DFT results

Zn₃MnVN₄ (zinc manganese vanadium nitride) (space group #1) / DFT (r2SCAN) / largest site-resolved magnetic moment 3.61 μB / volume magnetization μ_0M 0.00 T / magnitude of the spin polarisation of the Fermi-level density of states 0.00 % / energetic preference for ferromagnetism over the lowest-lying alternative ordering -197 meV per magnetic atom
V9GaSn2 (space group P-3c1), (10-12) surface / DFT (r2SCAN) / surface formation energy 2.09 J m⁻²
Mg₁₄AlCr₃O₆(CO₃)₁₄ (space group #146) / DFT (r2SCAN) / bulk modulus B_0 119 GPa
SrMgHf₂O₆ (strontium magnesium hafnium oxide) (space group #11), NM calculation / r²SCAN+U / mean atomic volume 13.0 Å^3/atom
AlSi (space group Pmma) / DFT (r2SCAN) / density 2.52 g/cc / E_hull (compound itself excluded from the hull) 59 meV atom⁻¹ / cohesive energy of the solid 4.07 eV atom⁻¹ / density of states at the Fermi level 0.23 per eV per atom
Sc₇Zr₂S₁₁ (scandium zirconium sulfide) (space group #2) / r²SCAN+rVV10 / shear elastic modulus 58 GPa / Young's modulus E 144 GPa
KSrGeNbO₆ (space group #194) / DFT (r2SCAN) / shear elastic modulus 98 GPa / Young's modulus E 248 GPa
Hf₄NiB (hafnium nickel boride) (space group #12) / DFT (r2SCAN) / heat of formation -0.38 eV atom⁻¹